First-principles data

Hf2ZrC3 (Immm, orthorhombic), fixed ZrTa2C3 cell by DFT-PBEsol -> computed VBM–CBM gap 0.00 eV
δ′-NbN, (0001)-plane biaxial strain: +1% by PET-MAD-S 1.6 (machine-learned potential) -> lowest zone-center optical phonon frequency (negative if imaginary) 166.2 cm-1